First-principles data

Formula; Symmetry; Functional; Vzz at the P nucleus [×10²¹ V/m²]; EFG asymmetry (P)
C5H10N3O4P; P-1; r2SCAN+rVV10; -3.91; 0.40